## Sr2Cu2SSeF2 [P4mm], neutral Cu-on-Se antisite, 32-atom cell
r²SCAN results
average displacement of first-nearest-neighbor atoms away from the defect site: -0.079 Å
largest host-atom relaxation distance: 0.098 Å

## tetragonal SrAg$_{2}$GaGe [I4mm], neutral Ag vacancy defect ($\mathrm{Vac_{Ag}}$), supercell size: 25 atoms
r²SCAN results
average displacement of first-nearest-neighbor atoms away from the defect site: -0.046 Å
largest host-atom relaxation distance: 0.159 Å

## A15 Nb$_{3}$Bi, neutral Nb vacancy defect ($\mathrm{Vac_{Nb}}$), supercell size: 32 atoms
r²SCAN results
average displacement of first-nearest-neighbor atoms away from the defect site: 0.007 Å
largest host-atom relaxation distance: 0.110 Å

## rhombohedral Ca$_{2}$Pd$_{3}$Au [R$\bar{3}$m], neutral Ca-on-Au antisite defect ($\mathrm{Ca_{Au}}$), supercell size: 24 atoms
r²SCAN results
average displacement of first-nearest-neighbor atoms away from the defect site: -0.001 Å
largest host-atom relaxation distance: 0.147 Å

## Ag2NiCr2Se6 [C2/m], neutral Ni-on-Cr antisite, 33-atom cell
r²SCAN results
average displacement of first-nearest-neighbor atoms away from the defect site: -0.072 Å
largest host-atom relaxation distance: 0.149 Å

## monoclinic W$_{3}$VS$_{7}$Se [Pm], neutral S vacancy defect ($\mathrm{Va_{S}}$) (site 3 of 7), supercell size: 24 atoms
r²SCAN+D3(BJ) results
average displacement of first-nearest-neighbor atoms away from the defect site: 0.038 Å
largest host-atom relaxation distance: 0.143 Å

## Rb2TaSCl5 [I4mm], neutral Rb vacancy, 36-atom cell
r²SCAN results
average displacement of first-nearest-neighbor atoms away from the defect site: 0.039 Å
largest host-atom relaxation distance: 0.139 Å

## La6P5S [C2/m], neutral P vacancy (site 2 of 3), 36-atom cell
r²SCAN results
average displacement of first-nearest-neighbor atoms away from the defect site: 0.072 Å
largest host-atom relaxation distance: 0.077 Å

## Nb6PtAl [Pm-3], neutral Nb-on-Al antisite, 32-atom cell
r²SCAN results
average displacement of first-nearest-neighbor atoms away from the defect site: 0.028 Å
largest host-atom relaxation distance: 0.033 Å

## tetragonal Mg$_{2}$Pt$_{9}$Sb [P4/mmm], neutral Pt vacancy defect ($\mathrm{Vac_{Pt}}$) (site 2 of 4), supercell size: 24 atoms
r²SCAN results
average displacement of first-nearest-neighbor atoms away from the defect site: -0.032 Å
largest host-atom relaxation distance: 0.140 Å

## trigonal PdNi$_{3}$Au$_{3}$In$_{3}$ [P3m1], neutral Au vacancy defect ($\mathrm{Vac_{Au}}$) (next to 3 Au, 3 In and 5 Ni), supercell size: 30 atoms
r²SCAN results
average displacement of first-nearest-neighbor atoms away from the defect site: -0.061 Å
largest host-atom relaxation distance: 0.194 Å

## monoclinic Y$_{3}$Pt$_{2}$Zn$_{9}$ [C2/m], neutral Pt-on-Zn antisite defect ($\mathrm{Pt_{Zn}}$) (5-fold site), supercell size: 28 atoms
r²SCAN results
average displacement of first-nearest-neighbor atoms away from the defect site: 0.052 Å
largest host-atom relaxation distance: 0.277 Å

## triclinic Au$_{4}$CuInSn$_{6}$ [P1], neutral Sn vacancy defect ($\mathrm{Vac_{Sn}}$) (next to 4 Au and 2 Cu), supercell size: 24 atoms
r²SCAN results
average displacement of first-nearest-neighbor atoms away from the defect site: 0.030 Å
largest host-atom relaxation distance: 0.335 Å

## rhombohedral CaRuGa$_{2}$ [R$\bar{3}$m], neutral Ru vacancy defect ($\mathrm{Vac_{Ru}}$), supercell size: 32 atoms
r²SCAN results
average displacement of first-nearest-neighbor atoms away from the defect site: -0.042 Å
largest host-atom relaxation distance: 0.075 Å

## monoclinic Pt$_{7}$Ag$_{5}$ [C2/m], neutral Ag vacancy defect ($\mathrm{Vac_{Ag}}$) (site 3 of 3), supercell size: 36 atoms
r²SCAN results
average displacement of first-nearest-neighbor atoms away from the defect site: -0.052 Å
largest host-atom relaxation distance: 0.123 Å

## Tl3BO3 [P63/m], neutral B vacancy, 28-atom cell
r²SCAN results
average displacement of first-nearest-neighbor atoms away from the defect site: 0.528 Å
largest host-atom relaxation distance: 1.011 Å